DFT results

surface step H2O* + Cl* ⟶ HCl* + OH* on NbSi2(10-12) terminated by Si by harmonic transition-state theory on rev-vdW-DF2 (remark: this method missed its lab check on barriers) -> log10(kf/s⁻¹) at 200 °C, per site at unit coverages 6.5, log10(kf/s⁻¹) at 300 °C, per site at unit coverages 7.3, log10(kf/s⁻¹) at 400 °C, per site at unit coverages 7.9, log10(k_rev/s⁻¹) at 300 °C, per site at unit coverages 9.9
loss of one H atom from adsorbed CH3N(C)CH2CH2NCH2 to the Al/Ni-terminated NiAl(110) surface, leaving CH3N(C)CH2CH2NCH* and H* by harmonic transition-state theory on rev-vdW-DF2 (remark: this method missed its lab check on barriers) -> log10 of the forward rate constant in s⁻¹ at 200 °C 8.8, log10 of the forward rate constant in s⁻¹ at 300 °C 9.6, log10 of the forward rate constant in s⁻¹ at 400 °C 10.1, log10(k_rev/s⁻¹) at 300 °C, per site at unit coverages 7.8
PtCl2(CO)* → PtCl2* + CO* on Si-terminated PtSi(011) (lattice parameters b < a < c) by harmonic transition-state theory on rev-vdW-DF2 (remark: this method missed its lab check on barriers) -> log10 of the forward rate constant in s⁻¹ at 200 °C 1.5, log10 of the forward rate constant in s⁻¹ at 300 °C 3.7, log10 of the forward rate constant in s⁻¹ at 400 °C 5.3, log10(k_rev/s⁻¹) at 300 °C, per site at unit coverages 6.4
elementary step CH2C(C)CC(CH)CH2* + * → CH2C(C)CC(CH)CH* + H* on Ru(10-15) by harmonic transition-state theory on optB88-vdW//rev-vdW-DF2 (remark: the same calculation in rev-vdW-DF2 missed its lab check on barriers) -> log10 of the forward rate constant in s⁻¹ at 200 °C 2.6, log10 of the forward rate constant in s⁻¹ at 300 °C 4.5, log10 of the forward rate constant in s⁻¹ at 400 °C 5.8, log10(k_rev/s⁻¹) at 300 °C, per site at unit coverages 7.5
the reaction CH3CH(CH3)OH* → CH3CH(CH2)OH* + H* on Rh(111) by harmonic transition-state theory on rev-vdW-DF2 (remark: this method missed its lab check on barriers) -> log10 of the forward rate constant in s⁻¹ at 200 °C 6.4, log10 of the forward rate constant in s⁻¹ at 300 °C 7.4, log10 of the forward rate constant in s⁻¹ at 400 °C 8.1, log10(k_rev/s⁻¹) at 300 °C, per site at unit coverages 7.2, log₁₀ of the surface reaction probability per collision from the gas phase at 300 °C -2.3
dissociation of adsorbed CHNH into adsorbed CH and NH on Ni/Si-terminated NiSi(010) (lattice parameters b < a < c) by harmonic transition-state theory on optB88-vdW//rev-vdW-DF2 (remark: the same calculation in rev-vdW-DF2 missed its lab check on barriers) -> log10 of the forward rate constant in s⁻¹ at 200 °C -0.2, log10 of the forward rate constant in s⁻¹ at 300 °C 2.1, log10 of the forward rate constant in s⁻¹ at 400 °C 3.8, log10(k_rev/s⁻¹) at 300 °C, per site at unit coverages -4.2
HfHN_ad → HfN_ad + H_ad on the (100) facet of HfN terminated by both Hf and N by harmonic transition-state theory on RPBE//rev-vdW-DF2 (remark: the program warned about an electronic state) -> log10 of the forward rate constant in s⁻¹ at 200 °C 4.8, log10 of the forward rate constant in s⁻¹ at 300 °C 6.2, log10 of the forward rate constant in s⁻¹ at 400 °C 7.3, log10(k_rev/s⁻¹) at 300 °C, per site at unit coverages 9.4
surface step NH3* + Cl* ⟶ NH2* + HCl* on NiSi2(111) terminated by Si by harmonic transition-state theory on optB88-vdW//rev-vdW-DF2 (remark: the same calculation in rev-vdW-DF2 missed its lab check on barriers; a lower minimum lies just before the saddle) -> log10(kf/s⁻¹) at 200 °C, per site at unit coverages 4.7, log10(kf/s⁻¹) at 300 °C, per site at unit coverages 6.6, log10(kf/s⁻¹) at 400 °C, per site at unit coverages 7.9
TiSi(210) surface reaction CNH* → CN* + H* (Si-terminated slab, cell edges b < c < a) by harmonic transition-state theory on optB88-vdW//rev-vdW-DF2 (remark: the same calculation in rev-vdW-DF2 missed its lab check on barriers) -> log10 of the forward rate constant in s⁻¹ at 200 °C 4.7, log10 of the forward rate constant in s⁻¹ at 300 °C 6.3, log10 of the forward rate constant in s⁻¹ at 400 °C 7.5, log10(k_rev/s⁻¹) at 300 °C, per site at unit coverages 4.8
dissociation step *Ti(HCl)(NH)Cl2 → *Ti(NH)Cl2 + *HCl on the (100) facet of TiN terminated by both N and Ti by harmonic transition-state theory on RPBE//rev-vdW-DF2 (remark: freeing the products takes more than this barrier; a reactant or product has no intact minimum) -> log10 of the forward rate constant in s⁻¹ at 200 °C 13.0, log10 of the forward rate constant in s⁻¹ at 300 °C 13.1, log10 of the forward rate constant in s⁻¹ at 400 °C 13.1
reaction Ti(cyclo[CCHCHCHCH])* → Ti* + cyclo[CCHCHCHCH]* on Si-terminated C54-TiSi2(111) precovered with 2.2 Ti(Cp) per nm², surface cell area 1.82 nm² by harmonic transition-state theory on RPBE//rev-vdW-DF2 (remark: only an estimate, as no saddle converged) -> log10 of the forward rate constant in s⁻¹ at 200 °C -7.4, log10 of the forward rate constant in s⁻¹ at 300 °C -3.8, log10 of the forward rate constant in s⁻¹ at 400 °C -1.2
CH3N(CH3)CH2CNCH3* → CH3NCCH2* + N(CH3)2* on Si-terminated CoSi2(111) by harmonic transition-state theory on optB88-vdW//rev-vdW-DF2 (remark: the same calculation in rev-vdW-DF2 missed its lab check on barriers) -> log10 of the forward rate constant in s⁻¹ at 200 °C 6.9, log10 of the forward rate constant in s⁻¹ at 300 °C 8.1, log10 of the forward rate constant in s⁻¹ at 400 °C 9.0, log10(k_rev/s⁻¹) at 300 °C, per site at unit coverages 4.0
the reaction CH3C(O)O* → CH3CO* + O* on Ir(211) by harmonic transition-state theory on optB88-vdW//rev-vdW-DF2 (remark: the same calculation in rev-vdW-DF2 missed its lab check on barriers) -> log10 of the forward rate constant in s⁻¹ at 200 °C -1.4, log10 of the forward rate constant in s⁻¹ at 300 °C 0.9, log10 of the forward rate constant in s⁻¹ at 400 °C 2.5, log10(k_rev/s⁻¹) at 300 °C, per site at unit coverages -0.1
the reaction Al(Me-amd)I* → Al(Me-amd)* + I* on Al/Rh-terminated RhAl(110), Me-amd: N,N'-dimethylacetamidinate by harmonic transition-state theory on RPBE//rev-vdW-DF2 (remark: a pose with a barely broken bond is lower) -> log10 of the forward rate constant in s⁻¹ at 200 °C 12.2, log10 of the forward rate constant in s⁻¹ at 300 °C 12.3, log10 of the forward rate constant in s⁻¹ at 400 °C 12.3
reaction MoH2Cp2* → MoH2(Cp)* + (Cp)* on Si-terminated tetragonal MoSi2(112) by harmonic transition-state theory on rev-vdW-DF2 (remark: this method missed its lab check on barriers; DFT didn't follow the whole path) -> log10 of the forward rate constant in s⁻¹ at 200 °C 0.8, log10 of the forward rate constant in s⁻¹ at 300 °C 2.9, log10 of the forward rate constant in s⁻¹ at 400 °C 4.4, log₁₀ of the surface reaction probability per collision from the gas phase at 300 °C -3.2
dissociation of adsorbed AlH2(N(CH3)3) into adsorbed AlH2 and adsorbed N(CH3)3 on W(110) by harmonic transition-state theory on r2SCAN+rVV10//rev-vdW-DF2 (remark: the same calculation in rev-vdW-DF2 missed its lab check on barriers) -> log10 of the forward rate constant in s⁻¹ at 200 °C 0.2, log10 of the forward rate constant in s⁻¹ at 300 °C 2.5, log10 of the forward rate constant in s⁻¹ at 400 °C 4.2, log10(k_rev/s⁻¹) at 300 °C, per site at unit coverages 6.6